| Compound | Symmetry | Case | Functional | Remark | Near-Fermi-level density of states (DOS, window half-width ≈ 0.4 eV) [states/eV per atom] |
|---|---|---|---|---|---|
| NiTi3 | Imm2, orthorhombic | Co(Ni), 1 in 9 | DFT (PBEsol) | - | 1.190 |
| orthorhombic LaTiO3 | Pnma | F substituting for O (5-fold site), 8.33% F | DFT (r2SCAN) | - | 0.516 |
| delta-Ni2Al3 | - | Fe(Ni), 1 in 18 | DFT (PBEsol) | - | 0.343 |
| Cu3Ni2Sc3 | P-62m, hexagonal | - | OFR2 | - | 0.709 |
| L12 Co3Ta | - | Re(Ta), 1 in 8 | TM | - | 0.843 |
| Ti2Ge | P31m | - | DFT (PBEsol) | - | 0.712 |
| AlZnLa | Imm2, orthorhombic | V(La)^{0} (site 2 of 2), 24-atom cell | DFT (r2SCAN) | doubtful: the average over energy may be far from the value at the Fermi level itself, and can even change the other way | 0.505 |
| ordered WS0.5Te1.5 | Pm, monoclinic | Sb(W) (site 2 of 4), 25% Sb | DFT-LDA | - | 0.440 |